Simulation summary

With rev-vdW-DF2//r2SCAN+rVV10, we obtain for the reaction MoO2Cl2 → MoO2Cl(H)* + Cl* (addition of the surface's O-H to its oxo ligand, with what it took from the surface in brackets, in which further bonds part too) on aminated monoclinic HfO2(001), with 3.8 bridging NH2 and 3.8 bridging OH per nm² (1.06 nm² cell) (remark: not checked against measurements; other bonds change too; the slab has a lower form) a reaction energy (from the separated reactants to the adsorbed products) of -1.34 eV.

Calculations on the reaction HfCl4 → HfCl3* + Cl* at a full inhibitor layer of aniline (bound by aniline → C6H6N* + ½ H2; 3.7 per nm²) on clean Cu(110) (1.08 nm² cell) with rev-vdW-DF2//r2SCAN+rVV10 (remark: not checked against measurements; the inhibitors move aside, over an unknown barrier) yield a reaction energy (from the separated reactants to the adsorbed products) of -0.35 eV.

Calculations on the reaction Hf(NEtMe)4 → Hf(NEtMe)3* + NEtMe* (opening one of the surface's Si-O bonds; Hf(NEtMe)4 = tetrakis(ethylmethylamido)hafnium) on amorphous SiO2 with 4.1 Si-CH3 per nm² (1.45 nm² cell, gas at 10 Pa) with transition-state theory on optB88-vdW//r2SCAN+rVV10 (remark: r2SCAN+rVV10 missed its lab check on sticking probabilities; a lower path may exist; may include the release of crowding strain; one patch of a glass that a learned potential made; the saddle covers only part of the step; the slab may have a lower form) yield a Arrhenius activation energy of the reaction from the adsorbed state (250 °C) of 1.79 eV, a log10 of the rate constant of the reaction from the adsorbed state in s⁻¹ (250 °C) of -10.1, a log10 of the reverse rate constant in s⁻¹ (250 °C) of -4.5 and a log10 of the reaction probability per collision (250 °C) of -18.6.

With transition-state theory on optB88-vdW//r2SCAN+rVV10, we obtain for the reaction [C6H5N]H* + MoO2Cl2 → [C6H5N]MoOCl2(OH)* at a full inhibitor layer of aniline (bound by aniline → C6H6N* + ½ H2; 3.3 per nm²) on clean Ru(10$\bar{1}$0) (0.92 nm² cell, gas at 10 Pa) (remark: not checked against measurements; an unconfirmed saddle; its electronic state is in doubt; r2SCAN+rVV10's magnetism here may be an artefact; the product can fall back, so it assumes a further step that takes 1 s; with estimated vibrations) a log10 of the net rate per site in s⁻¹, ignoring competing reactions (250 °C) of -5.2, a log10 of the net rate per site in s⁻¹, ignoring competing reactions (400 °C) of -7.0 and a log10 of the net rate per site in s⁻¹, ignoring competing reactions (550 °C) of -8.2.

With optB88-vdW//r2SCAN+rVV10, we obtain for the reaction C5H13O3Si* + H2O → C5H14O3Si + OH* at a full inhibitor layer of trimethoxy(propyl)silane (bound by Si(nPr)(OMe)3 + H* → SiC5H13O2* + CH4O; 1.8 per nm²) on TiN(111) terminated by a full O overlayer where the next N plane would sit, with one H per three O (1.62 nm² cell) (remark: r2SCAN+rVV10 missed its lab check on layers' densities and losses) a reaction energy (from the separated reactants to the adsorbed products) of -0.42 eV, a reaction energy (from the separated reactants to the separated products) of 1.41 eV and a desorption energy of the gaseous product of 1.83 eV.

Calculations on tetrakis(dimethylamido)hafnium adsorbed on a full inhibitor layer of aniline (bound by aniline → C6H6N* + ½ H2; 2.7 per nm²), less one molecule per cell, on clean W(110) (1.48 nm² cell) with transition-state theory on optB88-vdW//r2SCAN+rVV10 (remark: not checked against measurements; with estimated vibrations) yield a Arrhenius activation energy of molecular desorption (250 °C) of 1.06 eV, a log10 of the rate constant of molecular desorption in s⁻¹ (150 °C) of 6.4, a log10 of the rate constant of molecular desorption in s⁻¹ (250 °C) of 8.9 and a log10 of the rate constant of molecular desorption in s⁻¹ (350 °C) of 10.5.

With transition-state theory on HSE06-D3(BJ)//r2SCAN+rVV10, we obtain for the reaction O-H* + SiMe2Cl2 → O-SiMe2Cl* + HCl (SiMe2Cl2 = dichlorodimethylsilane) on amorphous Al2O3 with 7.2 OH per nm² (1.11 nm² cell, gas at 10 Pa) (remark: r2SCAN+rVV10 missed its lab check on sticking probabilities; a lower path may exist; an adduct forms first, over the path's highest saddle; one patch of a glass that a learned potential made; the slab has a lower form) a log10 of the reaction probability per collision (250 °C) of -3.1.

Calculations on the reaction MoO2Cl2 → MoOCl2* + O* at a full inhibitor layer of octylphosphonic acid (bound by OctPO3H2 → PC8H18O3* + ½ H2; 5.9 per nm²) on clean Mo(110) (1.54 nm² cell, gas at 10 Pa) with transition-state theory on r2SCAN+rVV10 (remark: not checked against measurements; a structure isn't fully relaxed; from a constrained structure, not a true saddle; the final products' energy is unknown; the inhibitors move aside, over an unknown barrier; with estimated vibrations) yield a log10 of the net rate per site in s⁻¹, ignoring competing reactions (250 °C) of -34.5, a log10 of the net rate per site in s⁻¹, ignoring competing reactions (400 °C) of -27.1 and a log10 of the net rate per site in s⁻¹, ignoring competing reactions (550 °C) of -22.3.

Calculations on the reaction Si-H* + Hf(NEtMe)4 → Si-Hf(NEtMe)3* + HNEtMe (Hf(NEtMe)4 = tetrakis(ethylmethylamido)hafnium) on H-terminated Si(110) (one H per top-layer Si atom) (1.25 nm² cell, gas at 10 Pa) with transition-state theory on optB88-vdW//r2SCAN+rVV10 (remark: r2SCAN+rVV10 missed its lab check on sticking probabilities; a higher saddle may lie on the way; crowded by its periodic images) yield a log10 of the net rate per site in s⁻¹, ignoring competing reactions (150 °C) of -0.6, a log10 of the net rate per site in s⁻¹, ignoring competing reactions (250 °C) of -1.0, a log10 of the net rate per site in s⁻¹, ignoring competing reactions (350 °C) of -1.3 and a log10 of the net rate per site in s⁻¹, ignoring competing reactions (450 °C) of -1.5.